monoclinic B4C (space group Cm, no. 8), Cr interstitial (Cr_i); HSE06 (remark: a lower state may be missing; less sure for a partly filled d or f shell; the host's gap may be too narrow; this method missed its lab check); transition level above valence band (+2/+1): 1.18 eV; transition level below conduction band (+2/+1): 2.62 eV; transition level above valence band (+1/0): 1.95 eV; transition level below conduction band (+1/0): 1.85 eV; transition level above valence band (0/-1): 2.91 eV; transition level below conduction band (0/-1): 0.88 eV
bilayer of a-Al2O3 on top of a-InGaZnO4, O vacancy (charge 0; 0.4 Å into the amorphous Al2O3 from the interface; nearest its centre are Al at 1.6 Å, In at 2.0 Å and O at 2.2 Å) in a stack; PBEsol on HSE06 geometries (remark: atoms' shifts narrowly missed their lab check; one small model of the interface; includes a wider rearrangement of the stack); initial-state O 1s binding-energy shift caused by the defect (one atom 3.1 Å from the defect's centre, the higher in value of 2 sorts there): -0.19 eV; initial-state O 1s binding-energy shift caused by the defect (one atom 3.5 Å from the defect's centre): -0.55 eV; initial-state Al 2p binding-energy shift caused by the defect (one atom 3.5 Å from the defect's centre): -0.09 eV; initial-state Zn 2p binding-energy shift caused by the defect (one atom 3.6 Å from the defect's centre): -0.01 eV; initial-state Al 2p binding-energy shift caused by the defect (one atom 3.8 Å from the defect's centre): -0.10 eV